Calculated properties

The reaction Al* + 3 F* + 3 HI(g) → Al vacancy + AlI3(g) + 3 HF(g) at a top Al atom (originally bonded to 3 F and 3 O) on fluorinated α-Al2O3(0001) with 10.2 F/nm² (reconstructed surface, 1.37 nm² cell) was studied in ωB97M-V//r2SCAN+rVV10 (remark: r2SCAN+rVV10 missed its lab check on which materials etch; the starting site has a lower form; the surface has many rebuilt forms, and lower ones may exist), where its overall reaction energy per atom removed equals 5.55 eV. a pair of neutral Sb and Hf atoms in vacuum (lowest electronic state obtained, classical binary collision, repulsive part of the potential only, energy in the centre-of-mass frame) was studied in scalar-relativistic MP2 (remark: not checked against measurements), where its momentum-transfer cross section (at 100 eV) equals 5.60 Å². Within r2SCAN+rVV10, F2 on Mo(110) bearing a (2×1) half layer of O at threefold sites (coverage 0.89 per nm², reacted: split into 2 × F (on Mo), 1 F-F bond opened) is found to have a net Bader charge on the adsorbate's original atoms of -1.42 e and a work function change on adsorption of 0.30 eV. Within scalar-relativistic r2SCAN, a pair of neutral Ti and Au atoms in vacuum (lowest-energy electronic solution found) is found to have a highest occupied orbital energy (0.7 Å apart) of -4.00 eV, a highest occupied orbital energy (0.8 Å apart) of -3.33 eV, a highest occupied orbital energy (0.9 Å apart) of -3.17 eV, a highest occupied orbital energy (1 Å apart) of -3.48 eV, a highest occupied orbital energy (1.1 Å apart) of -4.00 eV and a highest occupied orbital energy (1.2 Å apart) of -3.89 eV. Within PBEsol, interstitial H at the coincidence interface of B20 CoSi(001) with bcc Ta(110) (interfacial solute density of one atom per 1.15 nm², 6:15 surface cells in coincidence at 1°, tantalum layer strained by 2.7% and -3.2%) (remark: not checked against measurements; an idealized interface, with no sites tried inside the Ta; the interface was relaxed in a higher electronic state) is found to have a segregation energy from an interstitial site in bulk CoSi (negative if bound) (most stable site) of -1.21 eV. Within r2SCAN, a Ga atom (bonded to 4 O; 3.21 Å from the defect) at interstitial H (charge -1; as a hydroxyl; nearest metals Zn at 2.5 Å, In at 2.7 Å, In at 2.7 Å, In at 2.9 Å and Ga at 3.1 Å) in amorphous InGaZnO_x (In/Ga/Zn molar ratio 4/2/3) (remark: not checked against measurements; a learned potential made the glass; it may ionize in a larger cell; metals trap two of the electrons, and in HSE06 such forms are almost never as stable as charge +1; without the cell's charged background, about 0.2 eV higher per unit of positive charge; with the core hole its sign may differ) is found to have an initial-state Ga 1s binding-energy shift (relative to its element's mean in the defect-free film) of 0.28 eV and an initial-state Ga 1s binding-energy shift (relative to the same atom without the defect) of -0.02 eV. a vacant O site near the interface of SiO2 on the (001) surface of Si0.75Ge0.25 strained to Si (5.7 Å into the amorphous SiO2 from interface 1, total charge 0, reaction: Si-Si + H2 → Si-H + H-Si) was studied in HISS + transition-state theory with a kT/h prefactor (remark: one path at one site in one model; not checked against measurements), where its log10 of the zero-point-corrected forward rate per second (at 125 °C) equals -9.5, its log10 of the zero-point-corrected forward rate per second (at 400 °C) equals -0.1, its log10 of the zero-point-corrected reverse rate per second (at 125 °C) equals -36.3 and its log10 of the zero-point-corrected reverse rate per second (at 400 °C) equals -16.0. Sn_ad on free-standing ML h-BN was studied in r2SCAN+rVV10 (remark: not checked against measurements), where its binding energy of the free neutral atom to the sheet (positive if bound) equals 0.56 eV. Within PBEsol, randomly distributed Ni_Si substitutional defects in nickel monosilicide (NiSi) (Pnma, no. 62) (6.2 defects per 100 lattice sites, i.e. 12% of the Si sublattice) (remark: many defects may have changed form on relaxing; a cell changed shape, which a film might not allow; not fully relaxed) is found to have a typical distance from Si to the nearest Si of 2.57 Å, a typical distance from Si to the nearest Ni of 2.26 Å and a typical distance from Ni to the nearest Ni of 2.50 Å. Within RPBE + defect scattering theory, W on Al's site in Al (Fm-3m) is found to have a residual resistivity in the dilute limit of 7.36 μΩ cm per at.%. Within rev-vdW-DF2, the reaction Ru(dmbd)(CO)3(g) + 5/4 CH3OH(g) → Ru(s) + 5/4 dmbd(g) + 3/2 CO2(g) + 5/4 HCHO(g) (dmbd: 2,3-dimethylbutadiene) (remark: this method missed its lab check, putting depositions too far uphill) is found to have an electronic reaction energy of 0.48 eV, a reaction free energy with each gas at 1 bar (200 °C) of -0.68 eV, a reaction free energy with each gas at 1 bar (300 °C) of -0.90 eV and a reaction free energy with each gas at 1 bar (400 °C) of -1.11 eV. Within HSE06, Re on Mo's site beside a vacancy of Se in free-standing monolayer 2H-MoSe2 (remark: the spin is unsure; such sites, shapes and spins missed their lab check) is found to have a net spin moment (charge -1) of 2 μB. Within HSE06, carbon substituting for nitrogen (C_N) in 2H-aluminium nitride (lowest-energy structure taken separately for each charge) (remark: not checked against measurements) is found to have a transition level above valence band (0/-1) of 1.68 eV, a pressure coefficient of the transition level's height above the valence band (0/-1) of 4 meV/GPa and a pressure coefficient of the transition level's depth below the conduction band (0/-1) of 40 meV/GPa. Within r2SCAN+rVV10, an m-Hf0.5Zr0.5O2 (011) slab in vacuum (P21/c, 16 cation layers) (interleaved Hf and Zr atomic planes, adsorbate-free) (remark: not checked against measurements; the k-mesh can miss a band edge) is found to have an ionisation energy (face with the higher vacuum level) of 6.28 eV, an ionisation energy (face with the lower vacuum level) of 6.25 eV, an electron affinity (face with the higher vacuum level) of 2.09 eV, an electron affinity (face with the lower vacuum level) of 2.06 eV and a theoretical band gap (counting any surface states) of 4.19 eV. Within transition-state theory on r2SCAN+rVV10, the reaction N-H* + MoO2Cl2 → N-MoO2Cl* + HCl at a full inhibitor layer of phenol (bound by phenol → C6H5O* + H*; 1.7 per nm²), less one molecule per cell, on a-Si3N4 slab terminated by NH2 (4.3 nm⁻²) and NH (4.3 nm⁻²) (surface cell area 1.16 nm², p = 10 Pa) (remark: not checked against measurements; its edge-sharing tetrahedra may be unusually reactive; one patch of a glass that a learned potential made; the slab has a lower form; with estimated vibrations) is found to have a log10 of the net rate per site in s⁻¹, ignoring competing reactions (250 °C) of 2.8, a log10 of the net rate per site in s⁻¹, ignoring competing reactions (400 °C) of 1.9 and a log10 of the net rate per site in s⁻¹, ignoring competing reactions (550 °C) of 1.3. Within r2SCAN-D4//ωB97X-D3(BJ), the gas-phase dissociative ionization e⁻ + BOF2 → BOF⁺ + F + 2 e⁻ (remark: not checked against measurements) is found to have a thermochemical threshold energy at 0 K of 16.20 eV. Within HSE06, baddeleyite-type (P21/c) Hf0.5Zr0.5O2 with Si substituting 3.12% of the cations and uncompensated vacancies on 3.12% of the O sites (fully relaxed, single Zr16Hf15SiO62 SQS) (remark: not checked against measurements) is found to have a mean static permittivity (at fixed strain) of 18.8, a mean optical permittivity of 4.74, a lowest principal static permittivity (at fixed strain) of 15.0, a middle principal static permittivity (at fixed strain) of 19.4 and a highest principal static permittivity (at fixed strain) of 21.9. Within CCSD(T)//ωB97X-D3(BJ), the gas-phase dissociative electron attachment e⁻ + AlCpH → AlCp + H⁻ (remark: not checked against measurements) is found to have a thermochemical threshold energy at 0 K of 0.41 eV. P42/nmc tetragonal ZrO2, Lu on 12.5% of cation sites, compensating O vacancies on 3.12% of O sites (fully relaxed, single Zr28Lu4O62 SQS) was studied in HSE06 (remark: the same calculation in r2SCAN+rVV10 missed its lab check), where its mean static permittivity (at fixed strain) equals 33.9, its lowest principal static permittivity (at fixed strain) equals 24.5, its middle principal static permittivity (at fixed strain) equals 38.1 and its highest principal static permittivity (at fixed strain) equals 39.0. Be on Si's site in 3C-SiC (F-43m) (charge -2, no free-carrier scattering) was studied in HSE06 (partly with r2SCAN force constants) + T-matrix and Boltzmann transport (remark: the same calculation in r2SCAN missed its lab check on dopants that give free carriers; the defect's scattering is probably a little low; the change in the bonds probably reaches beyond the atoms calculated), where its threshold defect concentration (lowering the lattice thermal conductivity at 300 K by 10%) equals 2.9e+19 cm⁻³ and its threshold defect concentration (lowering the lattice thermal conductivity at 300 K by 50%) equals 5.2e+20 cm⁻³. Within transition-state theory on r2SCAN+rVV10, the reaction O-H* + SiH3(NiPr2) → O-SiH2(NiPr2)* + H2 (first ligand exchange) on hydroxylated α-cristobalite SiO2(101) (single silanols, 4.9 OH/nm²) (periodic cell with a 1.63 nm² cross section) (remark: this method missed its lab check on barriers) is found to have a log10 of the rate constant of crossing the barrier in s⁻¹ (from the adsorbed state, 100 °C) of -7.9, a log10 of the rate constant of crossing the barrier in s⁻¹ (from the adsorbed state, 200 °C) of -3.7, a log10 of the rate constant of crossing the barrier in s⁻¹ (from the adsorbed state, 300 °C) of -1.0 and a log10 of the rate constant of crossing the barrier in s⁻¹ (from the adsorbed state, 400 °C) of 0.9. a parallel InSe bilayer along the AbbA BccB → AbbA CaaC sliding path (with -1% biaxial strain applied, stacking notation starts at the bottom, capitals mark anions) was studied in rev-vdW-DF2 (remark: not checked against measurements; sensitive to the choice of valence shells), where its interlayer binding energy equals 15.87 meV/Å², its sliding barrier equals 18.49 meV per unit cell, its sliding barrier per area equals 1.338 meV/Å² and its peak interlayer shear stress equals 294 MPa. Ti-substituted Pca2₁ HfO2, 6.25% of cation sites ((001)-oriented film at -3% epitaxial strain, biaxial, one Hf30Ti2O64 special quasirandom structure, uniform switching through the t-phase) was studied in PBEsol (remark: not checked against measurements; the tetragonal structure is no minimum here, so the path may pass by others), where its switching barrier equals 90.1 meV per formula unit, its energy of the reversed state relative to the start, with the dopants left in place equals 2.0 meV per formula unit and its spontaneous polarization (half the charge switched along c) equals 65.1 μC/cm². Ta adlayer on the Al-terminated Al3Ta(110) surface (simulation cell of 1.4 nm² in the surface plane) was studied in rev-vdW-DF2 (remark: not checked against measurements), where its mean formation energy per adsorbate (0.7 per nm², against Ta(s)) equals 2.20 eV and its mean formation energy per adsorbate (17.2 per nm², against Ta(s)) equals 0.66 eV. Within harmonic transition-state theory on RPBE//rev-vdW-DF2, the dissociation of adsorbed MoNF4 into adsorbed MoNF3 and F on Mo/N-terminated β-Mo2N(001) (remark: the barrier may be too low, as DFT didn't follow the whole path) is found to have a log10 of the forward rate constant in s⁻¹ (200 °C) of 10.3, a log10 of the forward rate constant in s⁻¹ (300 °C) of 10.7, a log10 of the forward rate constant in s⁻¹ (400 °C) of 11.0 and a log10 of the backward rate constant in s⁻¹ (300 °C, per site at unit coverages) of 6.5. monoclinic (P21/c) HfO2 with Gd on 12.5% of the cation sites, Ge on 6.25% of the cation sites and compensating vacancies on 3.12% of the O sites (stress-free, one quasi-random Hf26Gd4Ge2O62 cell) was studied in r2SCAN (remark: not checked against measurements; a more distorted form of the stress-free monoclinic phase is lower; 4f levels left out), where its theoretical band gap (counting any defect levels) equals 4.15 eV. H at the Cu(111)/TaN(0001) coincidence interface with Ta-terminated WC-type TaN (1 solute per 0.66 nm², 4:3 surface unit cell match, twist angle 30°, TaN strain -0.6% and -0.6%) was studied in PBEsol (remark: not checked against measurements; an idealized interface, with no sites tried inside the TaN), where its segregation energy from an interstitial site in bulk Cu (negative if bound) (most stable site) equals -0.56 eV. Within r2SCAN, Cu_Al substitutional defect at the coincidence-site interface of RuAl(110) and TiN(111) with Ti termination of TiN (solute replacing the most open Al atom, one per 1.64 nm², 13:21 surface-cell coincidence, 11.3° rotation, strain on TiN 1.7% and -1.2%) (remark: not checked against measurements; an idealized interface, with no sites tried inside the TiN) is found to have a segregation energy from a substitutional site in bulk RuAl (negative if bound) of -0.41 eV. Within r2SCAN-D4//PBE0-D3(BJ), the gas-phase reaction ScCp2(vinyl) → ScCp2 + vinyl (remark: not checked against measurements) is found to have a bond dissociation enthalpy at 298 K of 282.2 kJ/mol. Within LDA, the perovskite compound CaTiO3 ((001) epilayer with -1% biaxial strain, sp. gr. P21/m, pseudocubic a ≤ b) (remark: the same calculation in r2SCAN+rVV10 missed its lab check; functionals disagree on whether it's polar; r2SCAN+rVV10 missed a lab check of how strain shifts anatase's soft mode) is found to have a soft-mode frequency along a of 151 cm-1, a soft-mode frequency along b of 141 cm-1, a soft-mode frequency along c of 61 cm-1, a soft-mode share of the ionic permittivity along a of 0.44, a soft-mode share of the ionic permittivity along b of 0.39 and a soft-mode share of the ionic permittivity along c of 0.98. Within r2SCAN+rVV10, an inhibitor layer of octylphosphonic acid (bound by OctPO3H2 → PC8H18O3* + ½ H2) on bare Cu(111) (1.48 nm² cell, 0.7 molecules per nm²) is found to have a work function of 4.33 eV. Within r2SCAN on HSE06 geometries, an interstitial ruthenium atom (Ru_i) in baddeleyite-type hafnium(IV) oxide (charge +3, spin 1/2, about Ci symmetry, nucleus: O with 1 Ru at 2.01 Å and 3 Hf at 2.13 to 2.22 Å, 2.01 Å from the atom with the most spin, mean of 2 alike) (remark: in a test radical the isotropic part was over 25% off the all-electron value) is found to have an isotropic ¹⁷O hyperfine coupling a of -5.57 MHz and an axial ¹⁷O hyperfine coupling b (A∥ = a + 2b) of -7.04 MHz.